First-principles data

Boltzmann equation in PET-MAD, on a structure that the potential relaxed and DFT didn't run on tetragonal AgIn5Te8 (silver indium telluride) in P-42m, temperature: 300 finished: κC/(κP + κC) at room temperature (phonon BTE, ML potential) = 4 %, fractional four-phonon scattering rate Γ4/Γ_tot of heat-carrying phonons at room temperature from the Boltzmann transport equation (BTE) using an ML interatomic potential = 14 %, phonon MFP at 50% of cumulative κL at room temperature from the Boltzmann transport equation with an MLIP = 51.7 nm
Boltzmann equation in PET-OMat, on a structure that the potential relaxed and DFT didn't run on orthorhombic ScDyOS2 in Pnma, temperature: 300 finished: κC/(κP + κC) at room temperature (phonon BTE, ML potential) = 5 %, fractional four-phonon scattering rate Γ4/Γ_tot of heat-carrying phonons at room temperature from the Boltzmann transport equation (BTE) using an ML interatomic potential = 5 %, phonon MFP at 50% of cumulative κL at room temperature from the Boltzmann transport equation with an MLIP = 21.4 nm
Boltzmann equation in PET-MAD, on a structure that the potential relaxed and DFT didn't run on orthorhombic NaIO3 in Pnma, temperature: 300 finished: κC/(κP + κC) at room temperature (phonon BTE, ML potential) = 16 %, fractional four-phonon scattering rate Γ4/Γ_tot of heat-carrying phonons at room temperature from the Boltzmann transport equation (BTE) using an ML interatomic potential = 12 %, phonon MFP at 50% of cumulative κL at room temperature from the Boltzmann transport equation with an MLIP = 8.0 nm
Boltzmann equation in PET-MAD, on a structure that the potential relaxed and DFT didn't run on H-LaBO3 in P21/m, temperature: 300 finished: κC/(κP + κC) at room temperature (phonon BTE, ML potential) = 21 %, fractional four-phonon scattering rate Γ4/Γ_tot of heat-carrying phonons at room temperature from the Boltzmann transport equation (BTE) using an ML interatomic potential = 18 %, phonon MFP at 50% of cumulative κL at room temperature from the Boltzmann transport equation with an MLIP = 5.7 nm
Boltzmann equation in PET-MAD, on a structure that the potential relaxed and DFT didn't run on CsGaO2 in I-42d, temperature: 300 finished: κC/(κP + κC) at room temperature (phonon BTE, ML potential) = 27 %, fractional four-phonon scattering rate Γ4/Γ_tot of heat-carrying phonons at room temperature from the Boltzmann transport equation (BTE) using an ML interatomic potential = 27 %, phonon MFP at 50% of cumulative κL at room temperature from the Boltzmann transport equation with an MLIP = 1.7 nm
Boltzmann equation in PET-MAD, on a structure that the potential relaxed and DFT didn't run on hexagonal MgWN2 (magnesium tungsten nitride) in P63/mmc, temperature: 300 finished: κC/(κP + κC) at room temperature (phonon BTE, ML potential) = 0.0 %, fractional four-phonon scattering rate Γ4/Γ_tot of heat-carrying phonons at room temperature from the Boltzmann transport equation (BTE) using an ML interatomic potential = 5 %, phonon MFP at 50% of cumulative κL at room temperature from the Boltzmann transport equation with an MLIP = 100.3 nm
Boltzmann equation in PET-OMAD, on a structure that the potential relaxed and DFT didn't run on monoclinic CsSbO3 in P21/m, temperature: 300 finished: κC/(κP + κC) at room temperature (phonon BTE, ML potential) = 31 %, fractional four-phonon scattering rate Γ4/Γ_tot of heat-carrying phonons at room temperature from the Boltzmann transport equation (BTE) using an ML interatomic potential = 17 %, phonon MFP at 50% of cumulative κL at room temperature from the Boltzmann transport equation with an MLIP = 3.0 nm
Boltzmann equation in PET-MAD, on a structure that the potential relaxed and DFT didn't run on orthorhombic Na2SrHgAs2 (sodium strontium mercury arsenide) in Pmc21, temperature: 300 finished: κC/(κP + κC) at room temperature (phonon BTE, ML potential) = 37 %, fractional four-phonon scattering rate Γ4/Γ_tot of heat-carrying phonons at room temperature from the Boltzmann transport equation (BTE) using an ML interatomic potential = 18 %, phonon MFP at 50% of cumulative κL at room temperature from the Boltzmann transport equation with an MLIP = 3.7 nm
Boltzmann equation in PET-MAD, on a structure that the potential relaxed and DFT didn't run on orthorhombic LiSr2CuN2 (lithium strontium copper nitride) in Pmmm, temperature: 300 finished: κC/(κP + κC) at room temperature (phonon BTE, ML potential) = 2 %, fractional four-phonon scattering rate Γ4/Γ_tot of heat-carrying phonons at room temperature from the Boltzmann transport equation (BTE) using an ML interatomic potential = 10 %, phonon MFP at 50% of cumulative κL at room temperature from the Boltzmann transport equation with an MLIP = 25.3 nm
Boltzmann equation in PET-MAD, on a structure that the potential relaxed and DFT didn't run on cubic K-Sc-Sn compound KScSn in F-43m, temperature: 300, grain: 50 finished: κC/(κP + κC) at room temperature (phonon BTE, ML potential) = 10 %, fractional four-phonon scattering rate Γ4/Γ_tot of heat-carrying phonons at room temperature from the Boltzmann transport equation (BTE) using an ML interatomic potential = 26 %, phonon MFP at 50% of cumulative κL at room temperature from the Boltzmann transport equation with an MLIP = 17.0 nm, mean LTC in 50 nm grains at room temperature from Boltzmann transport calculations using a machine-learned force field = 0.74 W/m-K
Boltzmann equation in PET-MAD, on a structure that the potential relaxed and DFT didn't run on monoclinic MgSrGe2O6 in C2/c, temperature: 300 finished: κC/(κP + κC) at room temperature (phonon BTE, ML potential) = 10 %, fractional four-phonon scattering rate Γ4/Γ_tot of heat-carrying phonons at room temperature from the Boltzmann transport equation (BTE) using an ML interatomic potential = 6 %, phonon MFP at 50% of cumulative κL at room temperature from the Boltzmann transport equation with an MLIP = 24.3 nm
Boltzmann equation in PET-MAD, on a structure that the potential relaxed and DFT didn't run on orthorhombic Na2SrHgSb2 (sodium strontium mercury antimonide) in Pmc21, temperature: 300 finished: κC/(κP + κC) at room temperature (phonon BTE, ML potential) = 35 %, fractional four-phonon scattering rate Γ4/Γ_tot of heat-carrying phonons at room temperature from the Boltzmann transport equation (BTE) using an ML interatomic potential = 14 %, phonon MFP at 50% of cumulative κL at room temperature from the Boltzmann transport equation with an MLIP = 5.3 nm
Boltzmann equation in PET-OMat, on a structure that the potential relaxed and DFT didn't run on Cu5AuV2S8 in P-42m, temperature: 300 finished: κC/(κP + κC) at room temperature (phonon BTE, ML potential) = 5 %, fractional four-phonon scattering rate Γ4/Γ_tot of heat-carrying phonons at room temperature from the Boltzmann transport equation (BTE) using an ML interatomic potential = 20 %, phonon MFP at 50% of cumulative κL at room temperature from the Boltzmann transport equation with an MLIP = 39.7 nm
Boltzmann equation in PET-MAD, on a structure that the potential relaxed and DFT didn't run on cubic Ba2HfTiO6 (barium hafnium titanium oxide) in Fm-3m, temperature: 300 finished: κC/(κP + κC) at room temperature (phonon BTE, ML potential) = 8 %, fractional four-phonon scattering rate Γ4/Γ_tot of heat-carrying phonons at room temperature from the Boltzmann transport equation (BTE) using an ML interatomic potential = 13 %, phonon MFP at 50% of cumulative κL at room temperature from the Boltzmann transport equation with an MLIP = 9.2 nm
Boltzmann equation in PET-MAD, on a structure that the potential relaxed and DFT didn't run on rhombohedral WLi3O3N in R3m, temperature: 300 finished: κC/(κP + κC) at room temperature (phonon BTE, ML potential) = 3 %, fractional four-phonon scattering rate Γ4/Γ_tot of heat-carrying phonons at room temperature from the Boltzmann transport equation (BTE) using an ML interatomic potential = 6 %, phonon MFP at 50% of cumulative κL at room temperature from the Boltzmann transport equation with an MLIP = 30.6 nm, κph(300 K) along a from Boltzmann transport with a machine-learned force field = 11.35 W/m-K, BTE-calculated LTC along the b axis at room temperature using a machine-learning force field (MLFF) = 11.35 W/m-K, c-axis lattice thermal conductivity at room temperature from the Boltzmann transport equation with a machine-learned potential = 12.66 W/m-K
Boltzmann equation in PET-MAD, on a structure that the potential relaxed and DFT didn't run on tetragonal LiTlSe2 (lithium thallium selenide) in I-42d, temperature: 300 finished: κC/(κP + κC) at room temperature (phonon BTE, ML potential) = 3 %, fractional four-phonon scattering rate Γ4/Γ_tot of heat-carrying phonons at room temperature from the Boltzmann transport equation (BTE) using an ML interatomic potential = 23 %, phonon MFP at 50% of cumulative κL at room temperature from the Boltzmann transport equation with an MLIP = 63.0 nm
Boltzmann equation in PET-OMat, on a structure that the potential relaxed and DFT didn't run on LaCoTeO6 in P312, temperature: 300 finished: κC/(κP + κC) at room temperature (phonon BTE, ML potential) = 2 %, fractional four-phonon scattering rate Γ4/Γ_tot of heat-carrying phonons at room temperature from the Boltzmann transport equation (BTE) using an ML interatomic potential = 5 %, phonon MFP at 50% of cumulative κL at room temperature from the Boltzmann transport equation with an MLIP = 24.8 nm
Boltzmann equation in PET-MAD, on a structure that the potential relaxed and DFT didn't run on trigonal YLaGeI2 in P3m1, temperature: 300 finished: κC/(κP + κC) at room temperature (phonon BTE, ML potential) = 2 %, fractional four-phonon scattering rate Γ4/Γ_tot of heat-carrying phonons at room temperature from the Boltzmann transport equation (BTE) using an ML interatomic potential = 7 %, phonon MFP at 50% of cumulative κL at room temperature from the Boltzmann transport equation with an MLIP = 38.8 nm
Boltzmann equation in PET-MAD, on a structure that the potential relaxed and DFT didn't run on K3AuSn4 in Pmmn, temperature: 300 finished: κC/(κP + κC) at room temperature (phonon BTE, ML potential) = 10 %, fractional four-phonon scattering rate Γ4/Γ_tot of heat-carrying phonons at room temperature from the Boltzmann transport equation (BTE) using an ML interatomic potential = 11 %, phonon MFP at 50% of cumulative κL at room temperature from the Boltzmann transport equation with an MLIP = 16.4 nm